Computed values

formula	case	method	remark	bond length Ni-H [Å]	shortest bond length Ni-Si [Å]	longest bond length Ni-Si [Å]	bond length Ni-Si (to the adsorbate) [Å]
clean (010) face of orthorhombic NiSi (Pnma, shortest axis b)	surface Ni atom (bonded to H and 4 Si, and to Si of the adsorbate; 0.2 Å above the adsorbate-free surface's top heavy atom) beside reacted trisilylamine (split into H7NSi3 (on Ni and Si), H (on Si) and H (on Ni)), adsorbed at an areal density of 0.89/nm²	r²SCAN+rVV10	the thin slab distorts; the surface is metastable, as it has a lower form; other products may be lower	1.52	2.26	2.38	2.23